DFT results

[r2SCAN on r2SCAN+rVV10 geometries] Sr-doped 180° (010) domain wall (Sr on the Zr site) in the polar orthorhombic Pca2_1 phase of ZrO2, tetragonal mode preserved across the wall, polar layers in registry, charge state -2, defect at (0, 0, 0) in the nonpolar parent cell, one defect per 54 Å² of wall (remark: not checked against measurements; the periodic cell distorts the wall's potential step; the wall slides freely from some places; uncorrected for its images' field, which can attract the wall): binding energy to the wall (positive if they attract) = 0.178 eV
[scalar-relativistic MP2] isolated system of one neutral chromium atom and one neutral tin atom, zero of energy at infinitely separated atoms, lowest electronic state obtained (remark: not checked against measurements): interaction energy (0.3 Å apart) = 7756.1 eV, interaction energy (0.35 Å apart) = 5225.0 eV, interaction energy (0.4 Å apart) = 3656.0 eV, interaction energy (0.45 Å apart) = 2647.3 eV, interaction energy (0.5 Å apart) = 1956.7 eV, interaction energy (0.6 Å apart) = 1060.8 eV
[transition-state theory on PBEsol with r2SCAN+rVV10's prefactor] single Cu adatom on Cu(110) under 1.5% biaxial compressive strain (remark: not checked against measurements): rate per path of hopping in the second easiest direction (25 °C) = 3.8e-10 s⁻¹, rate per path of hopping in the second easiest direction (100 °C) = 1e-05 s⁻¹, rate per path of hopping in the second easiest direction (250 °C) = 1.1 s⁻¹, rate per path of hopping in the second easiest direction (400 °C) = 700 s⁻¹
[RPBE//rev-vdW-DF2] Magnéli phase Ti4O7 (remark: open d shells are described poorly without a U; only collinear orders in a small cell were searched): net magnetic moment per formula unit = 0.84 μB, largest atomic moment = 0.29 μB
[LAK ΔSCF on r2SCAN geometries] amorphous multicomponent oxide with In, Ga and Zn cations in a mole ratio of 2:1:1, O atom (of those within 4 Å) whose 1s level changes most at interstitial H (charge -1) (remark: not checked against measurements; a learned potential made the glass; some sites include a lasting rearrangement of the glass; most sites probably have a lower form): scatter (1σ) of the core-level O 1s binding-energy shift (over 27 sites) = 0.41 eV
[r2SCAN on HSE06 geometries] hexagonal La2O3 (space group P-3m1), vacancy of La, charge -2, spin 1/2, about Cs symmetry, nucleus: O with 4 La at 2.36 to 2.53 Å, 2.98 Å from the atom with the most spin (remark: this charge is never the stable one; the state is in doubt; in a test radical the isotropic part was over 25% off the all-electron value): isotropic ¹⁷O hyperfine coupling a = -5.84 MHz, axial ¹⁷O hyperfine coupling b (A∥ = a + 2b) = -6.14 MHz
[r2SCAN-D4//ωB97X-D3(BJ)] the gas-phase ion-pair formation e⁻ + PS → P⁺ + S⁻ + e⁻ (remark: not checked against measurements): thermochemical threshold energy at 0 K = 13.04 eV
[DFT-PBEsol] pseudomorphic Ru on monolayer h-BN (remark: the same calculation in r2SCAN+rVV10 missed its lab check on wetting): energy per atom to add monolayer 1 from the unstrained bulk metal (negative if it wets) = 2.45 eV, energy per atom to add monolayer 2 from the unstrained bulk metal = 0.03 eV, energy per atom to add monolayer 3 from the unstrained bulk metal = 0.22 eV, change in surface energy from the first monolayer, against the bulk metal = 7.24 J/m², binding energy per atom of the first monolayer against free atoms (positive if bound) = 5.31 eV
[optB88-vdW//r2SCAN+rVV10] a-Al2O3 with an OH site density of 7.2 sites/nm², H2O adsorbed on a full inhibitor layer of bis(dimethylamino)dimethylsilane (bound by SiMe2(NMe2)2 + H* → SiC4H12N* + C2H7N; 1.8 per nm²), A = 1.11 nm² per cell (remark: r2SCAN+rVV10 missed its lab check on layers' densities and losses; one patch of a glass that a learned potential made; the slab has a lower form): molecular adsorption energy (negative if bound) = -0.77 eV
[transition-state theory on r2SCAN+rVV10] diamond (111) face with all other surface sites capped by H atoms, reaction H(g) + CH3* → CH2* + H2(g) (abstraction by a radical) at a surface C atom, co-adsorbed H on an adjacent C, slab supercell with 0.88 nm² surface area per side (remark: this method missed its lab check on barriers): log10 of the rate of crossing the barrier in s⁻¹ (from the gas at 1 Torr, per free site, 700 °C) = 4.4, log10 of the rate of crossing the barrier in s⁻¹ (from the gas at 1 Torr, per free site, 900 °C) = 4.5, log10 of the rate of crossing the barrier in s⁻¹ (from the gas at 1 Torr, per free site, 1100 °C) = 4.6
[r2SCAN+rVV10] wurtzite GaN with 33.3% In on the cation sublattice, (0001)-oriented film at +1% biaxial strain, single Ga32In16N48 special quasirandom structure: effective coordination number of Ga = 4.0, mean bond length of Ga = 1.970 Å, effective coordination number of In = 4.0, mean bond length of In = 2.140 Å, effective coordination number of N = 3.8, mean bond length of N = 2.009 Å
[HSE06 on r2SCAN geometries] InGaZnO4 in the amorphous phase, O atom (bonded to 1 In, 1 Ga and 1 Zn at 1.78 to 2.07 Å), pristine structure from quench run 1 (remark: such values missed their lab check; a learned potential made the glass): quadrupole coupling C_Q of ¹⁷O = 5.25 MHz
[ωB97M-V//ωB97X-D3(BJ)] gas-phase dissociation nOctSH⁻ (in loosely held pieces) → CH3CH2CH2CH2CH2CH2CH2 + CH2SH⁻, parent molecule: 1-octanethiol (remark: not checked against measurements; the ion is at best metastable): dissociation energy at 0 K = 2.47 eV
[DFT (LDA)] Hf-substituted anatase TiO2 (1 Hf on Ti sites per 8 formula units), (101) thin film, 0% in-plane biaxial strain, P-42m, in the ideal anatase cell setting (remark: the same calculation in PBEsol on the r2SCAN+rVV10 structure missed its lab check): optical permittivity along a = 6.53, optical permittivity along b = 6.53, optical permittivity along c = 5.91
[rev-vdW-DF2] reaction Al(C2H5)2(Cp)* → Al(C2H5)2* + (Cp)* on Al/Co-terminated CoAl(110) (remark: this method missed its lab check; the program warned about an electronic state; no saddle was found on the path): energy of the proposed path's top above the adsorbed reactant = 0.53 eV, energy of the proposed path's top relative to the gas-phase reactant = -2.54 eV
[r2SCAN+rVV10] wurtzite ZnO with 16.7% Mg on the cation sublattice, (0001)-oriented film at +2% biaxial strain, single Zn40Mg8O48 special quasirandom structure: mean Born effective charge of Zn (perpendicular to c) = 2.08 e, mean Born effective charge of Zn (along c) = 2.09 e, mean Born effective charge of Mg (perpendicular to c) = 1.90 e, mean Born effective charge of Mg (along c) = 2.01 e, mean Born effective charge of O (perpendicular to c) = -2.05 e, mean Born effective charge of O (along c) = -2.08 e
[scalar-relativistic ωB97M-V] an isolated pair of neutral Tl and Pb atoms, lowest electronic state found, relative to the separate atoms (remark: not checked against measurements): interaction energy (0.45 Å apart) = 8525.6 eV, interaction energy (0.5 Å apart) = 5975.8 eV, interaction energy (0.6 Å apart) = 3200.9 eV, interaction energy (0.7 Å apart) = 1841.2 eV, interaction energy (0.8 Å apart) = 1100.0 eV, interaction energy (0.9 Å apart) = 679.0 eV
[transition-state theory on ωB97M-V//r2SCAN+rVV10] hydroxylated monoclinic ZrO2(-111), with 4.5 bridging OH per nm², bis(ethylcyclopentadienyl)ruthenium adsorbed on a full inhibitor layer of ethanol (bound by EtOH + OH* → C2H5O* + H2O; 4.5 per nm²), 1.33 nm² cell, gas at 10 Pa (remark: not checked against measurements; with estimated vibrations): log10 of the equilibrium fractional coverage by the intact molecule, ignoring reactions (250 °C) = -6.8
[r2SCAN+rVV10] pristine p(2×2)-reconstructed Si(100) with buckled dimers, Al atom (bonded to 3 N, and to Si of the surface) of intact adsorbed Al(NMe2)3, surface coverage 0.85 nm⁻²: shortest bond length Al-N = 1.80 Å, longest bond length Al-N = 2.08 Å, bond length Al-Si (to the surface) = 2.43 Å, height above the adsorbate-free surface's top heavy atom = 1.7 Å
[r2SCAN + T-matrix] zinc-blende AlP (space group F-43m), Mo on Al's site, charge +1, 2 unpaired electrons (remark: not checked against measurements; the defect's scattering is probably a little low; a weak resonance can come from the cell's size; leaves out scattering by the defect's spin or reorientation): resonant phonon-scattering frequency = 2.8 THz
[harmonic transition-state theory on optB88-vdW//rev-vdW-DF2] *CCO → *C2 + *O over Mo(321) (remark: the same calculation in rev-vdW-DF2 missed its lab check on barriers): log10 of the forward rate constant in s⁻¹ (200 °C) = 10.4, log10 of the forward rate constant in s⁻¹ (300 °C) = 10.8, log10 of the forward rate constant in s⁻¹ (400 °C) = 11.1, log10 of the backward rate constant in s⁻¹ (300 °C, per site at unit coverages) = -3.8
[scalar-relativistic ωB97M-V] isolated system of one neutral molybdenum atom and one neutral cadmium atom, zero of energy at infinitely separated atoms, lowest electronic state obtained (remark: not checked against measurements): interaction energy (0.8 Å apart) = 575.7 eV, interaction energy (0.9 Å apart) = 347.6 eV, interaction energy (1 Å apart) = 218.1 eV, interaction energy (1.1 Å apart) = 141.4 eV, interaction energy (1.2 Å apart) = 93.94 eV, interaction energy (1.3 Å apart) = 63.64 eV
[scalar-relativistic r2SCAN] isolated system of one neutral boron atom and one neutral xenon atom, for the lowest-energy unrestricted determinant found: expectation value of S² (1.6 Å apart) = 3.76, expectation value of S² (1.8 Å apart) = 0.76, expectation value of S² (2 Å apart) = 0.76, expectation value of S² (2.2 Å apart) = 0.76, expectation value of S² (2.4 Å apart) = 0.76, expectation value of S² (2.6 Å apart) = 0.76
[a collision-limit estimate on r2SCAN-D4//PBE0-D3(BJ)] the gas-phase reaction Sn(SiH3)4 → Sn(SiH3)3 + SiH3 (remark: not checked against measurements): log10 of an upper bound on the high-pressure rate constant in s⁻¹ (200 °C) = -8.1, log10 of an upper bound on the high-pressure rate constant in s⁻¹ (300 °C) = -3.3, log10 of an upper bound on the high-pressure rate constant in s⁻¹ (400 °C) = 0.0
[rev-vdW-DF2] *C2H5 → *C2H4 + *H over Rh(111) (remark: this method missed its lab check): activation barrier from the adsorbed reactant = 0.36 eV
[r2SCAN+rVV10] α-cristobalite SiO2(101) with 4.9 single silanols per nm², band of the bend of OH bonded to Hf and Si (the lower in wavenumber of 2 such; one mode per cell) at the reacting site before the step Hf-O-H* + ZrCl4 → Hf-O-ZrCl3* + HCl (earlier: HfCl4 binds at O-H and loses Cl as HCl, then H2O replaces the grafted group's Cl with OH, releasing HCl (three times)), 1.6 nm² cell (remark: not checked against measurements; less sure, as it couples to atoms that were held): infrared intensity (per cell, field normal to the surface) = 16 km/mol
[ωB97M-V/SMD//B3LYP-D4 with no outer waters] ligand-exchange equilibrium [Bi(H2O)8]³⁺ + CH2N5⁻ ⇄ [Bi(CH3N5)(OH)(H2O)5]²⁺ + 2 H2O in aqueous medium, ligand, in any protonation state: 5-aminotetrazolate (remark: this method missed its lab check; the method's mean absolute error on like measurements is 8.1 log units): log10 of the binding constant at 25 °C = 9.7, standard Gibbs energy of reaction at 25 °C = -55.3 kJ/mol
[ωB97M-V//ωB97X-D3(BJ)] gas-phase dissociative ionization e⁻ + AuMe2(PMe3) → AuMe2 + PMe3⁺ + 2 e⁻ (remark: not checked against measurements): thermochemical threshold energy at 0 K = 8.91 eV
[r2SCAN on r2SCAN+rVV10 geometries] clean Ru(0001), Cl atom (in Cl3Mo; bonded to Mo, and to Ru of the surface; Cl-Mo 2.48 Å, Cl-surface Ru 2.52 Å) of the adsorbed product of the step MoCl4* → MoCl3* + Cl* (earlier: MoCl5 dissociates at its bond to Cl), surface coverage 0.99 nm⁻² (remark: the product may have lower forms): Bader charge of Cl (ground state) = -0.55 e, Bader charge of Cl (with the core hole, counting its charge) = -0.03 e, adsorbate's gain of Bader electrons with the core hole (which overstates the charge transfer) = 0.71
[ωB97M-V//ωB97X-D3(BJ)] gaseous CoOF, name: fluorooxocobalt: ground-state spin multiplicity = 5
[LAK + Landauer transport] Σ5 (310)[001] symmetric tilt grain boundary in rock-salt TiC (remark: the same calculation in r2SCAN missed its lab check on pure metals' clean boundaries): specific resistance = 25.2 fΩ m², mean electron reflection probability = 88.9 %, Landauer conductance per area = 0.03524 ×10¹⁵ S/m²
[ωB97M-V/SMD//B3LYP-D4 with 12 explicit outer waters and a learned potential's vibrations] aqueous conversion of [MoO3(C2H3O2)(H2O)]⁻ (octahedral, singlet, ligand bound by 2 carboxyl O) to [MoO2(C2H3O2)(OH)2(H2O)]⁻ (octahedral, singlet, ligand bound by 1 carboxyl O), balanced by liquid water; ligand, in any protonation state: acetate (remark: not checked against measurements; unsure by about 10 kJ/mol): standard Gibbs energy change at 25 °C = 32.0 kJ/mol